First-principles data

transition-state theory on rev-vdW-DF2//r²SCAN+rVV10 (no better than guessing on published processes) gives the initial uptake of RuO4 after the inhibitor ethanethiol (100 Pa; a full layer wherever it stays) on bare TiN(100) against amorphous SiO2 terminated by 4.1 OH per nm² (precursor at 10 Pa) (remark: this method missed its lab check on sticking probabilities; first steps on ideal surfaces, not a film's selectivity; one patch of a glass that a learned potential made; the limits are for a further step that takes 1 s or no time; the slab has a lower form; this approach missed its lab check on selectivity; uptake on TiN(100) is rough) a lower bound of log10 of the TiN(100)-to-SiO2 uptake-rate ratio at 150 °C of 12.2, a lower bound of log10 of the TiN(100)-to-SiO2 uptake-rate ratio at 250 °C of 10.7, a lower bound of log10 of the TiN(100)-to-SiO2 uptake-rate ratio at 350 °C of 9.6, an upper bound of the log10 uptake-rate ratio of TiN(100) to SiO2 at 150 °C of 24.7, an upper bound of the log10 uptake-rate ratio of TiN(100) to SiO2 at 250 °C of 23.1 and an upper bound of the log10 uptake-rate ratio of TiN(100) to SiO2 at 350 °C of 21.9.